{"compound": "surface-hydroxylated m-HfO2(-111) (2.3 OH_t and 2.3 OH_br per nm²)", "system": "C atom (bonded to 3 H and N; one of 2 alike) of intact adsorbed SiMe3(NMe2), coverage 0.76 per nm²", "method": "r2SCAN on r2SCAN+rVV10 geometries", "atoms-in-molecules (AIM) charge on C in the ground state [e]": 0.22, "Bader charge on core-ionised C, counting the hole's positive charge [e]": -0.82, "ΔN_Bader of the adsorbate (core-hole state minus ground state, overestimates charge transfer)": 0.13}
{"compound": "Te-doped orthorhombic Pbcn HfO2 with 12.5% of cation sites doped", "system": "stress-free, one quasi-random Hf28Te4O64 cell", "method": "DFT-r2SCAN", "remark": "not checked against measurements", "calculated band gap (counting any defect levels) [eV]": 3.91}
{"compound": "clean (111) surface of aluminum", "system": "surface Al atom (bonded to 8 Al, and to O of the adsorbate; level with the adsorbate-free surface's top heavy atom; one of 2 alike) beside the adsorbed product of the step MoO2Cl2 → MoOCl2* + O*, coverage 0.91 per nm²", "method": "r2SCAN+rVV10", "remark": "the product may have lower forms", "smallest bonded Al–Al distance [Å]": 2.79, "max. Al-Al bond distance [Å]": 2.87, "substrate–adsorbate bond distance d(Al–O) [Å]": 1.84}
{"compound": "reaction H2O* + O* → 2 OH* on Si-terminated tetragonal MoSi2(112)", "method": "rev-vdW-DF2", "remark": "not checked against measurements", "ΔE of reaction with adsorbates at infinite separation [eV]": -1.35}